Simulation summary

formula, case, functional, remark, thermodynamic threshold energy at 0 K [eV]
gas-phase dissociative ionization e⁻ + GeCl2(NMe2)2 → GeCl(NMe2)2 + Cl⁺ + 2 e⁻, -, r2SCAN-D4//ωB97X-D3(BJ), not checked against measurements, 16.94
the gas-phase dissociative electron attachment e⁻ + MoO2Et → Mo(O)Et⁻ + O, -, PBE0-D3(BJ)//ωB97X-D3(BJ), not checked against measurements; a ground state's spin is unsure, 5.79
gas-phase ion-pair formation e⁻ + SiMe2(NEtMe) → SiMe(NEtMe)⁺ + CH3⁻ + e⁻, -, ωB97M-V//ωB97X-D3(BJ), not checked against measurements, 9.39
gas-phase ion-pair formation e⁻ + SiEt(OMe)2 → SiEt(OMe)⁺ + OCH3⁻ + e⁻, -, PBE0-D3(BJ)//ωB97X-D3(BJ), not checked against measurements, 9.52
gas-phase dissociative electron attachment e⁻ + acac → CH3C(O)CHCO + CH3⁻, parent molecule: the neutral radical of the acetylacetonato ligand, r2SCAN-D4//ωB97X-D3(BJ), not checked against measurements, 1.25
dissociative electron capture by gaseous SnH2(CF3) to give SnH(CF3)⁻ and atomic hydrogen, -, PBE0-D3(BJ)//ωB97X-D3(BJ), not checked against measurements, 0.14
gas-phase dissociative ionization e⁻ + CH2(SiMe3)2 → (CH3)3SiCHSi(CH3)3 + H⁺ + 2 e⁻, parent molecule: bis(trimethylsilyl)methane, r2SCAN-D4//ωB97X-D3(BJ), not checked against measurements, 17.58
gas-phase EI fragmentation CHFBrI + e⁻ → [CHBrI]⁺ + F + 2e⁻, -, ωB97M-V//ωB97X-D3(BJ), -, 12.48